Computed values

At the PET-OMAD-S (machine-learned potential) level, Cu4AgAl5 (P4/mmm) (+2.4% uniaxial strain along [110], other dimensions held) shows an energy relative to the unstrained cell of 5.055 meV/atom and a uniaxial stress, positive in tension of 4.598 GPa.
According to PET-OMAD-S (machine-learned potential), Co$_{9}$Hf$_{2}$Ta (No. 166) ((0001) biaxial strain, ε = +1.5%) has an energy relative to the unstrained cell of 7.722 meV/atom and a mean in-plane stress, positive in tension of 6.569 GPa.
At the r2SCAN level, PdPtSi$_{2}$ (No. 11) ((010) biaxial strain, ε = +3.6%) (remark: doubtful) shows an energy relative to the unstrained cell of 23.84 meV/atom.
According to EAM (force field), Cu$_{4}$Ti$_{3}$ (No. 139) ((001)-plane biaxial strain: +2.4%, cell clamped out of plane) has an energy relative to the unstrained cell of 10.69 meV/atom and a mean in-plane stress, positive in tension of 4.541 GPa.
According to bond-order (force field), ordered CdSe$_{0.2}$Te$_{0.8}$ (No. 82) (+6.75% shear deformation between [110] and [001]) has an energy relative to the unstrained cell of 9.756 meV/atom and a shear stress of 1.412 GPa.
According to PET-OMat-S (machine-learned potential), LiLuO$_{2}$ (No. 141) ((110) biaxial strain, ε = -0.75%) has an energy relative to the unstrained cell of 0.921 meV/atom and a mean in-plane stress, positive in tension of -1.634 GPa.
At the GAM level, Ca$_{8}$Co (No. 225) (+1.5% [110] uniaxial strain) shows an energy relative to the unstrained cell of 0.618 meV/atom and a uniaxial stress, positive in tension of 0.406 GPa.
According to PBEsol, AgGa$_{2}$PSe$_{2}$ (No. 119) ((001)-plane biaxial strain: +1%, cell clamped out of plane) has an energy relative to the unstrained cell of 1.772 meV/atom and a mean in-plane stress, positive in tension of 1.351 GPa.
According to PET-OMat-S (machine-learned potential), CaWO4 (I41/a) (+2% biaxial strain in the (100) plane) (remark: doubtful: this method may have relaxed the cell to another structure than the given one) has an energy relative to the unstrained cell of -3.812 meV/atom and a mean in-plane stress, positive in tension of 0.081 GPa.
According to SevenNet-l3i5 (machine-learned potential), Hg$_{2}$MgTe$_{6}$Zn$_{3}$ (No. 156) ((10$\bar{1}$0) biaxial strain, ε = -3.6%) has an energy relative to the unstrained cell of 15.89 meV/atom and a mean in-plane stress, positive in tension of -2.132 GPa.
According to SevenNet-0 (machine-learned potential), argyrodite BrLi$_{6}$O$_{5}$P ((001)-plane biaxial strain: +1.5%, cell clamped out of plane) has an energy relative to the unstrained cell of 2.005 meV/atom and a mean in-plane stress, positive in tension of 1.815 GPa.
According to PET-MAD-S 1.6 (machine-learned potential), C$_{5}$W$_{3}$Zr$_{3}$ (No. 8) ((001)-plane biaxial strain: +2%, cell clamped out of plane) has an energy relative to the unstrained cell of 14.23 meV/atom and a mean in-plane stress, positive in tension of 8.657 GPa.